Pt$_4$S$_3$Se$_5$ (P3m1, #156), (0001) in-plane biaxial strain of -1.6% by DFT (LDA) → D(E) averaged from about 0.4 eV below to about 0.4 eV above E$_F$ 0.224 states/eV per atom
trigonal NbTa2ReS8 (P3m1) by DFT (LDA) (remark: doubtful: it includes the strain energy of another functional's geometry) → formation energy per atom -1.05 eV/atom
hexagonal close-packed lanthanum by DFT (PBE) → Fermi-surface average of v$_F$ 3.337 10⁵ m/s
GaAlAs$_2$ (F-43m, #216) by DFT (PBE) → theoretical density 4.303 g/cc, mean nearest-neighbour distance 2.487 angstrom, unit-cell edge length a 11.50 angstrom
Pb2ZrTiO6 (P4/mmm), at 3 GPa by mBJ → calculated minimum direct band gap 2.406 eV
RbInZr$_2$O$_6$ (I-42m, #121) by revPBE → hole effective mass (harmonic mean over directions) 1.482 mₑ
Fe$_9$CoPtPd (Pm, #6), -1.6% axial strain in the [001] direction by DFT (PBEsol) → calculated band-gap energy 0.00 eV
Si2GeN4 (P21/m), +1% uniaxial strain along [010] by DFT (PBEsol) → unit-cell edge length a 7.725 angstrom, lattice parameter b 2.995 angstrom, unit cell dimension c 7.757 angstrom, theoretical density 3.934 g/cc, mean nearest-neighbour distance 1.750 angstrom, shortest Ge–X distance (X in the first shell) 1.824 angstrom
NaZnHF2 (Pmmm) by HSE06@PBE → calculated minimum direct band gap 5.990 eV
MoAg (Cmmm, #65), (001) in-plane biaxial strain of +0.8% by DFT (PBEsol) → mean atomic volume 15.8 Å³/atom
W2MoSi6 (C222), -1% biaxial strain in the (001) plane by PBE0 (remark: doubtful: it includes the strain energy of another functional's geometry) → elastic strain energy 2.441 meV per atom
MgBe$_2$H$_6$ (C222, #21) by HSE06@PBE → calculated band-gap energy 6.05 eV